1. monoclinic Si1 Sn1 (Cm), +0.75% equibiaxial strain in (001): PET-OMAD-S (machine-learned potential) ΔE vs. the undeformed cell 0.820 meV/atom, mean in-plane stress σ∥ (positive = tensile) 0.664 GPa
2. cubic NdS (neodymium sulfide) (Fm-3m), +1% equibiaxial strain in (001): DFT (PBEsol) magnetic moment per atom 1.85 Bohr magnetons per atom
3. hexagonal C2 Si1 Ta1 (P63mc): DFT (PBE) ΔHf 0.07 eV per atom
4. CaTaO3 (Pm-3m): MACE-MPA-0 (machine-learned potential) atomic volume 13.0 Å³ per atom
5. hexagonal Tm-Co-Sn compound Tm2Co3Sn (P63/mmc): DFT (PBE) atomic volume 16.9 Å³ per atom
6. cubic Fe-Li compound Fe3Li (Pm-3m): DFT (PBEsol) ΔHf 0.27 eV per atom
7. orthorhombic Ge1 O3 Ti1 (Amm2): r2SCAN meta-GGA atomic volume 12.2 Å³ per atom
8. Br1 I1 Sn1, two-dimensional structure: r2SCAN meta-GGA harmonic mean of the directional hole effective masses 1.084 mₑ
9. rhombohedral Tb-Sm-Ni compound TbSmNi17 (R3m): DFT (PBE) ΔHf -0.19 eV per atom
10. cubic Rb2TaNbO6 (rubidium tantalum niobium oxide) (Fm-3m): HSE06@PBE calculated band gap Eg 3.57 eV
11. MnHg2Ge2 (Fmmm): DFT (PBEsol) (remark: not the ground state) ρ 10.37 g/cm^3, nearest-neighbor distance averaged over all atoms 2.478 Å, lattice constant a 5.784 Å, lattice constant b 7.367 Å, cell parameter along the c axis 9.044 Å, average of the 2 shortest interatomic distances from the Ge site 2.341 Å
12. trigonal Pt1 Se1 Te1 (P3m1), ordered, space group P3m1, 100% unlike pairs: optB88-vdW DOS near EF (about ±0.4 eV) 0.321 states/eV per atom